Calculated properties

Formula & Space group & Case & Method & Result \\
\hline
2H-GaP & - & +1% equibiaxial strain in (11$\bar{2}$0) & PBEsol & elastic strain energy 2.104 meV per atom; half-trace of the in-plane stress tensor (compression negative) 1.823 GPa \\
AgGaSe$_{2}$ & P$\bar{4}$m2, No. 115 & +2.4% [110] uniaxial strain, lateral dimensions fixed & PET-OMat-S (machine-learned potential) & elastic strain energy 2.798 meV per atom; stress along the uniaxial loading direction (positive for tension) 1.433 GPa \\
GeSi$_{7}$ & P3m1, No. 156 & -1% equibiaxial strain in (10$\bar{1}$0) & PBEsol & elastic strain energy 2.697 meV per atom; half-trace of the in-plane stress tensor (compression negative) -2.146 GPa \\
C$_{2}$CuNa & P4/mmm, No. 123 & +1% [100] uniaxial strain, lateral dimensions fixed & r2SCAN & elastic strain energy 0.239 meV per atom; stress along the uniaxial loading direction (positive for tension) 0.446 GPa \\
CsF$_{6}$GaSn & P1, No. 1 & -3.6% [001] uniaxial strain, lateral dimensions fixed & SG4 & elastic strain energy 2.580 meV per atom; stress along the uniaxial loading direction (positive for tension) -0.687 GPa \\
Mg$_{4}$O$_{5}$Zn & R$\bar{3}$m, No. 166 & -0.8% equibiaxial strain in (0001) & PET-OMAD-S (machine-learned potential) & elastic strain energy 1.521 meV per atom; half-trace of the in-plane stress tensor (compression negative) -3.267 GPa \\
wurtzite GaN & P63mc & +3% shear strain between [0001] and [1-100] & PET-OMAD-S (machine-learned potential) & elastic strain energy 2.832 meV per atom; shear stress σ$_{s}$ 2.616 GPa \\
α-N$_{4}$Si$_{3}$ & - & +6.75% [0001]/[11$\bar{2}$0] shear strain & GFN1-xTB (tight binding) & elastic strain energy 13.33 meV per atom; shear stress σ$_{s}$ 5.530 GPa \\
BeHg$_{4}$Se$_{5}$ & I$\bar{4}$, No. 82 & -1% equibiaxial strain in (001) & r2SCAN & elastic strain energy 0.867 meV per atom; half-trace of the in-plane stress tensor (compression negative) -0.527 GPa \\
Al$_{2}$O$_{6}$W & P$\bar{3}$1m, No. 162 & -2.4% equibiaxial strain in (0001) & r2SCAN & elastic strain energy 17.62 meV per atom; half-trace of the in-plane stress tensor (compression negative) -13.01 GPa \\
As$_{2}$W & C2/m, No. 12 & biaxially strained by +1% in the (001) plane, cell otherwise fixed & CHGNet 0.3.0 (machine-learned potential) & elastic strain energy 2.617 meV per atom; half-trace of the in-plane stress tensor (compression negative) 2.380 GPa \\
CdInPS & R3m & +1.2% uniaxial strain along [0001] & r2SCAN & elastic strain energy 0.969 meV per atom; stress along the uniaxial loading direction (positive for tension) 1.127 GPa \\